DFT results

Task: estimate the PBEsol result for a rutile TiO₂ supercell (8 formula units) containing 1 oxygen vacancy and 2 Sc substituting for Ti ((101) film commensurately strained to a SnO₂ substrate, minimum-energy configuration among those examined, P1, ideal rutile crystal axes, single domain, 0 K, all strains held constant) (remark: the same calculation in r2SCAN+rVV10 missed its lab check; undoped rutile TiO2 comes out much too soft).
Answer: permittivity between fields of ±1 MV/cm (normal to the film) 43.5, polarization induced by 1 MV/cm (normal to the film, in the stiffer sense) 3.75 μC/cm² and energy density stored at 1 MV/cm (normal to the film, in the stiffer sense) 1.86 J/cm³

Q: What does ωB97M-V//ωB97X-D3(BJ) give for the reaction MnO₂Cl(g) + e⁻ → MnO₂(g) + Cl⁻(g) (remark: not checked against measurements; unsure, as CCSD(T) disagrees; a ground state's spin is unsure)?
A: The thermochemical threshold energy at 0 K is -0.47 eV.

Task: estimate the harmonic transition-state theory on RPBE//rev-vdW-DF2 result for surface decomposition of NbH₃* to NbH₂* + H* on the Si termination of NbSi₂(101̄2) (remark: the surface itself rearranges; no saddle, and the path may rise further).
Answer: log10 of the forward rate constant in s⁻¹ (200 °C) 12.2, log10 of the forward rate constant in s⁻¹ (300 °C) 12.3, log10 of the forward rate constant in s⁻¹ (400 °C) 12.4 and log10 of the backward rate constant in s⁻¹ (300 °C, per site at unit coverages) 9.2

Task: estimate the PBEsol result for Mn-substituted polar orthorhombic ZrO₂ with Mn on 6.25% of cation sites and 3.12% of the O sites vacant to compensate it (stress-free, single Zr₃₀Mn₂O₆₂ special quasirandom structure, collective polarization reversal through the nonpolar tetragonal intermediate) (remark: the same calculation in r2SCAN+rVV10 missed its lab check; probably an upper bound; real films switch at far lower fields).
Answer: intrinsic coercive field from the path's steepest slope (forward) 8.0 MV/cm and intrinsic coercive field from the path's steepest slope (backward) 4.1 MV/cm